{"compound": "Rh thermal ALD on Rh(111) with CpRh(cod) as precursor and N2H4 as co-reactant", "system": "doses: 10 Pa for 2 s then 100 Pa for 10 s, with 5 s purges, cod: 1,5-cyclooctadiene", "method": "a mean-field microkinetic model on optB88-vdW//rev-vdW-DF2 (worse than guessing on published processes)", "remark": "this model missed its lab check; the model has no sink for the precursor's carbon, so any that stays limits growth; no growth of Rh, with solid C favoured; that may be false, as this functional puts deposition too far uphill", "net GPC (Rh, 100 °C) [atoms/nm²]": 0.00, "net GPC (Rh, 200 °C) [atoms/nm²]": 0.00, "net GPC (Rh, 300 °C) [atoms/nm²]": 0.00}